Computed values

With vdW-DF2, we obtain for zirconium tantalum aluminum carbide (ZrTa₃Al₂C₂) in P3m1 a ΔE_f of -0.55 eV atom⁻¹.
Calculations on the Ta-Au compound TaAu in P4/nmm with DFT (LDA) yield a ΔE_f of -0.11 eV atom⁻¹.
With DFT (LDA), we obtain for In₂GaAsSb₂ in Imm2 a ΔE_f of -0.11 eV atom⁻¹.
Calculations on titanium aluminum nitride (Ti₃AlN₄) in Pm3̄m with DFT (r2SCAN) yield a ΔE_f of -1.73 eV atom⁻¹.
Calculations on Sc2Co2Al in Immm with DFT (PBEsol) yield a ΔE_f of -0.48 eV atom⁻¹.
With DFT (PBEsol), we obtain for GaAlP2 in I-42d a ΔE_f of -0.49 eV atom⁻¹.
Calculations on ordered Al₀.₅Ga₀.₅As₀.₂₅Sb₀.₇₅ in Pmm2 with DFT (PBEsol) yield a ΔE_f of -0.16 eV atom⁻¹.
With DFT (PBEsol), we obtain for ordered Zr₀.₅Ti₀.₅TaMo₃ in Amm2 a ΔE_f of -0.04 eV atom⁻¹.